Computed values

## rhombohedral HgPd<sub>2</sub>Rb<sub>2</sub> in R-3m, No. 166
r2SCAN+rVV10 results
energy of formation: -0.14 eV per atom

## orthorhombic ZnCu<sub>2</sub>SiSe<sub>4</sub>, pair: Cu Zn
PET-MAD scaled to r2SCAN, in a cluster expansion on structures that the potential relaxed and DFT didn't results
disordering temperature by a learned potential's cluster expansion, scaled to DFT: 330 K
temperature of full disorder by a learned potential's cluster expansion, scaled to DFT: 330 K
share of antisites at 1000 K by a learned potential's cluster expansion, scaled to DFT: 66.7 %
ordering energy by a learned potential's cluster expansion, scaled to DFT: 11 meV per atom

## CaTm2Se4 in Pnma
HSE06 results
energy of formation: -2.14 eV per atom

## Ni6ZnSb in P-6m2
r²SCAN results
volume: 11.8 Å³ per atom

## GaTiTaO6 in P42nm
HSE06 results
computed band gap: 3.56 eV

## monoclinic AgLaSrS<sub>3</sub> in C2/m, No. 12
r²SCAN results
density: 4.73 g/cm³
energy above competing phases: 41 meV/atom
cohesive energy: 4.79 eV/atom

## Sr2CdO3 in Cmcm
HSE06 results
volume: 18.4 Å³ per atom

## rhombohedral In<sub>2</sub>Hg<sub>2</sub>S in R-3m, No. 166, (10-11) surface plane
r2SCAN+rVV10 results
work function: 4.09 eV

## tetragonal Sn<sub>2</sub>Cu<sub>9</sub>Y in P4/mbm, No. 127
r²SCAN results
shear modulus: 57 GPa
Young's modulus: 149 GPa

## pyrochlore Hf<sub>2</sub>Y<sub>2</sub>O<sub>7</sub> in Fd-3m, No. 227, (110) surface plane
r²SCAN results
surface energy: 1.45 J/m²

## orthorhombic CuHf<sub>4</sub>Si<sub>3</sub> in Pmm2, No. 25
r2SCAN+rVV10 results
shear modulus: 96 GPa
Young's modulus: 240 GPa

## Be2Sn2AsP3 in C2, (110) surface
r²SCAN results
remark: may be polar
surface energy: 1.02 J/m²